HSE06+MBD-FI run on ZrMo8O26 (space group P-1, triclinic), scheme: MBD-FI, parts: layers finished: exfoliation energy at the HSE06+MBD-FI level = 29.9 meV/Å^2
HSE06+MBD-FI (on r2SCAN+rVV10's structures) run on tetragonal BiOCl (space group P4/nmm), scheme: MBD-FI, parts: layers finished: exfoliation energy at the HSE06+MBD-FI level = 12.9 meV/Å^2
HSE06+MBD-FI run on GaSiTe (space group R-3m, rhombohedral), scheme: MBD-FI, parts: layers finished: exfoliation energy at the HSE06+MBD-FI level = 14.0 meV/Å^2